First-principles data

Task: estimate the r2SCAN+rVV10 result for the reaction O-H* + SiH3Me → O-SiH2Me* + H2 (first ligand exchange) on (101)-oriented alpha-cristobalite SiO$_2$ with a silanol number of 4.9 OH/nm2 (all single silanols) (1.63 nm² supercell).
Answer: ε$_{HOMO}$ of the starting slab relative to the vacuum level -8.31 eV, slab LUMO energy relative to vacuum before the reaction step -1.59 eV and change in the slab's outward dipole per supercell on going from the initial surface to the saddle point 0.00 e Å

Task: estimate the r2SCAN+rVV10 result for the etch step (*N)2Si(OH)2 + H2O(g) → (*N)Si(OH)3 + *NH (H2O breaking the Si-N back bond, with a neighbouring group of the surface as the proton's relay; once the site has reacted with 1 H2O) on amorphous Si$_3$N$_4$ surface terminated with 4.3 NH$_2$ and 4.3 NH per nm² (fourfold-coordinated Si, initially 1.63/1.66 Å from its O neighbors and 1.75/1.79 Å from its N neighbors, 1.75 Å bond dissociates, 1.16 nm² simulation cell) (remark: one patch of a glass that a learned potential made; one site of one small amorphous model; the surface is metastable, as it has a lower form).
Answer: position of the slab's highest filled level prior to reaction, with the vacuum level set to zero -4.95 eV and lowest unoccupied level of the slab relative to the vacuum level before reaction -1.01 eV